PBEsol predicts that ordered CuZn₀.₅Cd₀.₅VO₄ [#12] has a mean electronic relative permittivity of 6.706 and a long-wavelength refractive index (mean over directions) of 2.590. PBEsol predicts that C₃Si₂Ti [#156] (remark: doubtful) has a mean electronic relative permittivity of 12.01, a mean lattice thermal conductivity at 300 K of 71.94 W/(m K), a lattice thermal conductivity across the c axis at 300 K of 100.2 W/(m K), a lattice thermal conductivity along the c axis at 300 K of 15.33 W/(m K), a mean lattice thermal conductivity at 300 K with a single isotope of each element of 79.49 W/(m K) and a long-wavelength refractive index (mean over directions) of 3.466.